{"formula": "Ca2LaH7", "sg": "#156", "xc": "r2SCAN meta-GGA", "mean atomic volume [Å³/atom]": 12.5}
{"formula": "PtAu", "sg": "#166", "xc": "r2SCAN meta-GGA", "ΔE_f [eV per atom]": 0.03}
{"formula": "Y6TeO12", "sg": "#148", "xc": "r2SCAN meta-GGA", "calculated density [g/cc]": 5.49, "decomposition energy (negative if stable) [meV per atom]": -42, "cohesion energy [eV per atom]": 6.62}
{"formula": "SrPd2As2", "sg": "#123", "xc": "r2SCAN+rVV10", "ΔE_f [eV per atom]": -0.83}
{"formula": "Na2CdSiSe4", "sg": "#121", "xc": "r2SCAN+rVV10, fully quasi-harmonic", "r2SCAN full-QHA average linear CTE at room temperature [×10⁻⁶ K⁻¹]": 33.9}
{"formula": "RbAsCl6", "sg": "R-3", "xc": "rev-vdW-DF2", "mean atomic volume [Å³/atom]": 26.2}
{"formula": "sulvanite copper niobium sulfide", "sg": "#215", "xc": "r2SCAN meta-GGA", "maximum eigenvalue of the hole effective-mass tensor [m₀]": 0.98, "splitting between the top two valence bands at the VBM [eV]": 0.00, "minimum CB to CB+1 separation ΔE_min around the CBM [eV]": 0.54, "minimum splitting between the top two valence bands near the VBM [eV]": 0.00}
{"formula": "calcium gallate", "sg": "#227", "xc": "r2SCAN meta-GGA", "electron band mass [m₀]": 0.32}
{"formula": "rubidium germanium iodide", "sg": "#161", "xc": "r2SCAN+rVV10", "theoretical Kane energy E_P of the lowest direct interband transition [eV]": 2.97}
{"formula": "Ag2Hg5Al4Se12", "sg": "#4", "xc": "r2SCAN+rVV10", "mean atomic volume [Å³/atom]": 26.4}
{"formula": "Ni3In2Ga", "sg": "#191", "xc": "phonons alone in r2SCAN, at 300 K", "mean free path of conduction electrons at room temperature with the r2SCAN meta-GGA [nm]": 20.2}
{"formula": "Li2SeCl6", "sg": "#1", "xc": "r2SCAN+rVV10", "decomposition energy (negative if stable) [meV per atom]": 38}